{"compound": "In3GaNAs3", "space_group": "P1", "system": "Pb substituting for Ga, 1 in 4", "method": "r2SCAN", "substitutional energy [eV]": 1.30}
{"compound": "GeSe4Sn3", "space_group": "Pm", "system": "Te incorporated on the Se sublattice (TeSe) (site 1 of 4), substituted fraction x = 1/16", "method": "PET-OMAD-S (machine-learned potential)", "remark": "doubtful: it includes the strain energy of another functional's geometry", "substitutional energy [eV]": 0.35}
{"compound": "I6Mg2V", "space_group": "P-1", "system": "S incorporated on the I sublattice (S_I) (next to 3 Mg), substituted fraction x = 1/24", "method": "LDA", "remark": "doubtful: it includes the strain energy of another functional's geometry", "substitutional energy [eV]": 0.57}
{"compound": "Ba2CoO6Ta", "space_group": "Fm-3m", "system": "Sn incorporated on the Ta sublattice (SnTa), substituted fraction x = 1/4", "method": "PBEsol", "substitutional energy [eV]": 6.17}